First-principles data

## W(PO4)N [Cmc21]
GGA-PBEsol results
ρ_calc: 4.82 g/cm³

## ZrMoGe [Pnma], element: Ge
PBEsol, harmonic results
one-dimensional root mean square displacement of germanium atoms at 298 K (PBEsol): 0.061 Å

## spinel MgRh2O4 [Fd-3m]
r²SCAN results
ρ_calc: 6.26 g/cm³
energy above the lowest-energy combination of other phases: -8 meV per atom
cohesive energy (E_coh): 4.92 eV/atom

## Cu5AgS4 [P-4, No. 81]
r²SCAN results
ΔEf: -0.22 eV/atom

## YTeSeS [Cmcm]
r2SCAN+rVV10 results
atomic volume: 24.2 Å3/atom

## ThZnTeO6 [P312, No. 149]
HSE results
calculated lowest direct bandgap: 4.96 eV
ρ_calc: 7.33 g/cm³
energy above the lowest-energy combination of other phases: -8 meV per atom

## Ra2PdZrO6 [Fm-3m]
r²SCAN results
ρ_calc: 8.69 g/cm³
energy above the lowest-energy combination of other phases: 42 meV per atom
cohesive energy (E_coh): 5.50 eV/atom

## AgCd [Pnma]
r²SCAN results
net magnetic moment μ: 0.00 μ_B/atom

## ScCdLiF6 [P-31c, No. 163], metal: Li
r²SCAN results
reduction potential vs. Li: 2.60 V
Li capacity of the first reduction step: 193 mAh/g
anodic limit vs. Li: 6.40 V
Qox (first step, Li extraction): 96 mAh/g

## RbPS2 [Imma, No. 74]
HSE06+D3 results
calculated energy gap: 0.31 eV

## strontium iodide (SrI2) [Pnnm, No. 58], temperature: 300
Boltzmann equation in r2SCAN+rVV10 results
direction-averaged lattice contribution to the thermal conductivity at 300 K from Boltzmann transport theory at the r2SCAN level: 0.57 W/m·K

## MgSiH6 [R-3, No. 148]
GGA-PBEsol results
atomic volume: 8.2 Å3/atom